{"compound": "amorphous Hf50Ti39La11 oxide", "method": "r2SCAN", "remark": "a learned potential made the glass", "dielectric constant κ (static)": 24.5}
{"compound": "melt-quenched amorphous Si-Y-O-N (cation ratio Si:Y = 94:6, N/(N+O) = 0.5)", "method": "r2SCAN+rVV10", "remark": "a learned potential made the glass", "density (d) [g/cc]": 2.972, "Young modulus [GPa]": 161, "average cation coordination number": 4.16, "bond length averaged over all bonds [Å]": 1.761, "formation energy [eV atom⁻¹]": -1.95}
{"compound": "melt-quenched amorphous Ga–Ge–Te–Se (8 at.% Ga, 20 at.% Ge, 56 at.% Te and 16 at.% Se)", "method": "r2SCAN+rVV10", "remark": "a learned potential made the glass", "density (d) [g/cc]": 5.189, "Young modulus [GPa]": 20.1, "mean coordination number": 2.67, "bond length averaged over all bonds [Å]": 2.615, "formation energy [eV atom⁻¹]": -0.0705}
{"compound": "melt-quenched amorphous SiBCN (atomic ratio Si:B:C:N = 6:38:40:16, 3.247 g/cc)", "method": "r2SCAN+rVV10", "remark": "a learned potential made the glass", "mean coordination number": 4.19, "bond length averaged over all bonds [Å]": 1.617, "formation energy [eV atom⁻¹]": 0.121, "p [GPa]": 26}
{"compound": "melt-quenched amorphous BCN (atomic ratio B:C:N = 50:10:40, 2.961 g/cc)", "method": "r2SCAN with HSE06's shift", "remark": "a learned potential made the glass; this method failed a lab check: refractive index", "refractive index at a wavelength of 633 nm": 2.453}
{"compound": "melt-quenched amorphous SnAlSiInOx (Sn:Al:Si:In = 44:30:14:12)", "method": "r2SCAN with HSE06's shift", "remark": "a learned potential made the glass", "calculated E_Tauc [eV]": 3.07, "refractive index at a wavelength of 633 nm": 1.884}
{"compound": "melt-quenched amorphous GeGaZnWOx (Ge:Ga:Zn:W = 30:25:25:20)", "method": "r2SCAN", "remark": "a learned potential made the glass", "dielectric constant κ (static)": 9.65}
{"compound": "melt-quenched amorphous Si-La-O-N (cation ratio Si:La = 64:36, N/(N+O) = 0.2)", "method": "HSE06", "remark": "a learned potential made the glass", "calculated Eg including tail states [eV]": 4.41}
{"compound": "melt-quenched amorphous silicon boron oxide (B/(Si+B) = 0.06)", "method": "r2SCAN with HSE06's shift", "remark": "a learned potential made the glass", "calculated E_Tauc [eV]": 8.22, "refractive index at a wavelength of 633 nm": 1.462}
{"compound": "melt-quenched amorphous Si-O-N (N/(N+O) = 0.05)", "method": "r2SCAN", "remark": "a learned potential made the glass", "formation energy [eV atom⁻¹]": -2.79}
{"compound": "melt-quenched amorphous ZrTiLaOx (Zr:Ti:La = 50:39:11)", "method": "r2SCAN with HSE06's shift", "remark": "a learned potential made the glass", "calculated E_Tauc [eV]": 4.37, "refractive index at a wavelength of 633 nm": 2.227}
{"compound": "amorphous As7S71Se22", "method": "r2SCAN+rVV10", "remark": "a learned potential made the glass", "density (d) [g/cc]": 2.687, "Young modulus [GPa]": 10.7, "mean coordination number": 2.07, "bond length averaged over all bonds [Å]": 2.166, "formation energy [eV atom⁻¹]": 0.0753}
{"compound": "amorphous Ge21Sb15Se35Te29", "method": "r2SCAN with HSE06's shift", "remark": "a learned potential made the glass", "refractive index at a wavelength of 1550 nm": 3.442}
{"compound": "melt-quenched amorphous Ge–As–Sb–Se (28 at.% Ge, 22 at.% As, 5 at.% Sb and 45 at.% Se)", "method": "r2SCAN", "remark": "a learned potential made the glass", "dielectric constant κ (static)": 15.1}
{"compound": "melt-quenched amorphous MgAlSiOx (Mg:Al:Si = 45:40.5:14.5)", "method": "r2SCAN", "remark": "a learned potential made the glass", "formation energy [eV atom⁻¹]": -2.986}
{"compound": "melt-quenched amorphous ZnGeWOx (Zn:Ge:W = 53:30:17)", "method": "r2SCAN", "remark": "a learned potential made the glass", "dielectric constant κ (static)": 11.1}